{"compound": "Hf₀.₅Zr₀.₅O₂:Ge (3.12 cat%) in the monoclinic P21/c phase", "system": "σ = 0, single SQS configuration, Zr₁₆Hf₁₅GeO₆₄", "method": "r2SCAN+rVV10", "average Bader charge per Ge atom [e]": 2.51, "average Bader charge per Hf atom [e]": 2.72, "average Bader charge per Zr atom [e]": 2.68, "average Bader charge per O atom [e]": -1.35}
{"compound": "tetragonal P42/nmc phase of ZrO₂ in which germanium replaces 12.5% of the cations and fills consecutive cation planes normal to the polar phase's a axis one at a time", "system": "Zr₂₈Ge₄O₆₄ supercell, zero stress", "method": "r2SCAN+rVV10", "remark": "the tetragonal cell is distorted, and is tetragonal only on average", "average Bader charge per Ge atom [e]": 2.50, "average Bader charge per Zr atom [e]": 2.70, "average Bader charge per O atom [e]": -1.34}
{"compound": "Hf₀.₅Zr₀.₅O₂:Ge (6.25 cat%) in the monoclinic P21/c phase", "system": "σ = 0, single SQS configuration, Hf₁₅Zr₁₅Ge₂O₆₄", "method": "r2SCAN+rVV10", "average Bader charge per Ge atom [e]": 2.52, "average Bader charge per Hf atom [e]": 2.72, "average Bader charge per Zr atom [e]": 2.68, "average Bader charge per O atom [e]": -1.35}
{"compound": "ZrO₂ + 6.25 at.% Ge (cation basis), orthorhombic Pbca, antipolar", "system": "Zr₃₀Ge₂O₆₄ SQS supercell, one configuration, matched to the polar phase's (111) plane at +2% biaxial strain, own lowest-energy orientation", "method": "r2SCAN+rVV10", "average Bader charge per Ge atom [e]": 2.47, "average Bader charge per Zr atom [e]": 2.69, "average Bader charge per O atom [e]": -1.34}
{"compound": "tetragonal P42/nmc ZrO₂ with Ge substituting 12.5% of the cations", "system": "σ = 0, single SQS configuration, Zr₂₈Ge₄O₆₄", "method": "r2SCAN+rVV10", "remark": "the tetragonal cell is distorted, and is tetragonal only on average", "average Bader charge per Ge atom [e]": 2.52, "average Bader charge per Zr atom [e]": 2.69, "average Bader charge per O atom [e]": -1.34}
{"compound": "tetragonal P42/nmc ZrO₂ with Ge substituting 25% of the cations", "system": "σ = 0, single SQS configuration, Zr₂₄Ge₈O₆₄", "method": "r2SCAN+rVV10", "remark": "the tetragonal cell is distorted, and is tetragonal only on average", "average Bader charge per Ge atom [e]": 2.51, "average Bader charge per Zr atom [e]": 2.69, "average Bader charge per O atom [e]": -1.32}
{"compound": "polar orthorhombic (Pca21) ZrO2 with Ge on 6.25% of the cation sites and uncompensated vacancies on 1.56% of the O sites", "system": "stress-free, one quasi-random Zr30Ge2O63 cell", "method": "r2SCAN+rVV10", "average Bader charge per Ge atom [e]": 1.92, "average Bader charge per Zr atom [e]": 2.69, "average Bader charge per O atom [e]": -1.34}
{"compound": "Hf₀.₅Zr₀.₅O₂:Ge (6.25 cat%) in the monoclinic P21/c phase", "system": "Hf₁₅Zr₁₅Ge₂O₆₄ SQS supercell, one configuration, matched to the polar phase's (111) plane at +3% biaxial strain, own lowest-energy orientation", "method": "r2SCAN+rVV10", "average Bader charge per Ge atom [e]": 2.50, "average Bader charge per Hf atom [e]": 2.72, "average Bader charge per Zr atom [e]": 2.68, "average Bader charge per O atom [e]": -1.34}
{"compound": "polar Pca2₁ Hf₀.₅Zr₀.₅O₂ with cation-site fractions of 6.25% Ge and 6.25% Ti", "system": "σ = 0, single SQS configuration, Hf₁₄Zr₁₄Ge₂Ti₂O₆₄", "method": "r2SCAN+rVV10", "average Bader charge per Ge atom [e]": 2.52, "average Bader charge per Hf atom [e]": 2.73, "average Bader charge per Zr atom [e]": 2.69, "average Bader charge per Ti atom [e]": 2.36, "average Bader charge per O atom [e]": -1.34}
{"compound": "Hf₀.₂₅Zr₀.₇₅O₂:Ge (3.12 cat%) in the monoclinic P21/c phase", "system": "σ = 0, single SQS configuration, Zr₂₄Hf₇GeO₆₄", "method": "r2SCAN+rVV10", "average Bader charge per Ge atom [e]": 2.51, "average Bader charge per Zr atom [e]": 2.68, "average Bader charge per Hf atom [e]": 2.72, "average Bader charge per O atom [e]": -1.34}
{"compound": "Pbca Hf₀.₅Zr₀.₅O₂ doped with 6.25% Ge on the cation sublattice plus 1.56% uncompensated vacancies on the O sublattice", "system": "σ = 0, single SQS configuration, Hf₁₅Zr₁₅Ge₂O₆₃", "method": "r2SCAN+rVV10", "average Bader charge per Ge atom [e]": 1.93, "average Bader charge per Hf atom [e]": 2.73, "average Bader charge per Zr atom [e]": 2.69, "average Bader charge per O atom [e]": -1.35}